Simulation summary

According to DFT-LDA, ZrAuRh (I4mm) has an electronic DOS in a window of about ±0.2 eV centered on the Fermi energy of 0.639 states/eV per atom and a mean Fermi velocity ⟨vF⟩ of 3.003 10⁵ m/s.

According to r2SCAN-L, YZrAs (P4/nmm) has an electronic DOS in a window of about ±0.2 eV centered on the Fermi energy of 0.860 states/eV per atom.

According to DFT (PBEsol), NiIn₂ (Fm3̄m) has an electronic DOS in a window of about ±0.2 eV centered on the Fermi energy of 0.439 states/eV per atom and a mean Fermi velocity ⟨vF⟩ of 9.745 10⁵ m/s.

According to r2SCAN meta-GGA, Hf2TiNbN (P4/mmm) has an electronic DOS in a window of about ±0.2 eV centered on the Fermi energy of 0.571 states/eV per atom, a Voigt–Reuss–Hill shear modulus of 94.16 GPa, a Young's modulus (Voigt–Reuss–Hill average) of 239.0 GPa, an elastic constant C11 of 281.1 GPa, an elastic constant C12 of 110.2 GPa and an elastic constant C13 of 126.8 GPa.

According to optB88-vdW, MoPdGe (P-62m) has an electronic DOS in a window of about ±0.2 eV centered on the Fermi energy of 0.826 states/eV per atom.

At the r2SCAN meta-GGA level, Ru₅TiSi₄ (P4/mmm) shows an electronic DOS in a window of about ±0.2 eV centered on the Fermi energy of 0.221 states/eV per atom.

According to HSE12s, Zn2Si (Fm-3m) (+2% biaxial strain in the (001) plane, other dimensions held) has an electronic DOS in a window of about ±0.2 eV centered on the Fermi energy of 0.171 states/eV per atom, a mean Fermi velocity ⟨vF⟩ of 10.12 10⁵ m/s, a strain energy Es of 7.173 meV atom⁻¹ and a direction-averaged in-plane stress σip (positive for tension) of 3.091 GPa.

According to HSE06 hybrid DFT, scandium monotelluride (ScTe) (P6₃/mmc) has an electronic DOS in a window of about ±0.2 eV centered on the Fermi energy of 0.426 states/eV per atom.

According to N12, TaNb₂TiN₄ (P3m1) (on the lattice of TaNb2VN4) has an electronic DOS in a window of about ±0.2 eV centered on the Fermi energy of 0.358 states/eV per atom.

At the DFT (PBEsol) level, Pt₅GaP (P4/mmm) (-4.5% uniaxial strain along [110], other dimensions held) shows an electronic DOS in a window of about ±0.2 eV centered on the Fermi energy of 0.181 states/eV per atom, a strain energy Es of 47.15 meV atom⁻¹ and a σ_uniaxial (tensile > 0) of -24.50 GPa.

According to r2SCAN+SOC, CdCuOS (P4/nmm) (-1.5% biaxial strain in the (100) plane) has an electronic DOS in a window of about ±0.2 eV centered on the Fermi energy of 0.247 states/eV per atom and a direction-averaged in-plane stress σip (positive for tension) of -1.589 GPa.

At the LAK level, Zr₂Si₂TeSe (P4mm) (+2% biaxial strain in the (110) plane, other dimensions held) shows an electronic DOS in a window of about ±0.2 eV centered on the Fermi energy of 0.151 states/eV per atom.